| Crystal | Space group | System | Method | Remark | Result |
|---|---|---|---|---|---|
| scandium monosilicide | Cmcm | Sc excess of 0.2 at.% | PBEsol + transition-state theory with r²SCAN vibrations | the same calculation in r2SCAN missed its lab check on diffusion in compounds; a lower path may exist | local Arrhenius slope at 300 °C, as an activation energy, of the net-transport (not tracer) diffusivity of Sc in the a direction 3.36 eV; log₁₀(Da / cm² s⁻¹) for net Sc transport at 100 °C (non-tracer) -48.1; log₁₀(Da / cm² s⁻¹) for net Sc transport at 300 °C (non-tracer) -32.2; log₁₀(Da / cm² s⁻¹) for net Sc transport at 400 °C (non-tracer) -27.9 |
| scandium trialuminide | Pm3̄m | Sc excess of 0.2 at.% | r²SCAN + transition-state theory with r²SCAN vibrations | this method missed its lab check on diffusion in compounds; a lower path may exist | Arrhenius activation energy of the Sc net-transport diffusion coefficient (not the tracer one) at 300 °C 1.94 eV; log₁₀(D / cm² s⁻¹) for net Sc transport at 100 °C (non-tracer) -30.5; log₁₀(D / cm² s⁻¹) for net Sc transport at 300 °C (non-tracer) -21.4; log₁₀(D / cm² s⁻¹) for net Sc transport at 400 °C (non-tracer) -18.8; frequency factor D0 for net Sc transport (not the tracer value) 5e-05 cm²/s; activation volume for net-transport (non-tracer) diffusion of Sc 0.95 atomic volumes |